| compound | system | functional | remark | initial-state Zn 1s binding-energy shift (relative to its element's mean in the defect-free film) [eV] | initial-state Zn 1s binding-energy shift (relative to the same atom without the defect) [eV] |
|---|---|---|---|---|---|
| InGaZnO<sub>4</sub> in a low-density amorphous state at 4.75 g/cm³ | Zn atom (bonded to 4 O; to 5 O without the defect; 2.53 Å from the defect) at an O vacancy (charge +2; the missing O was bonded to 1 In, 1 Ga and 1 Zn; nearest metals Ga at 2.1 Å, In at 2.5 Å, Zn at 2.5 Å, In at 3.3 Å and Ga at 3.4 Å) | r²SCAN | not checked against measurements; a learned potential made the glass; without the cell's charged background, about 0.2 eV higher per unit of positive charge; with the core hole its sign may differ | 0.23 | 0.51 |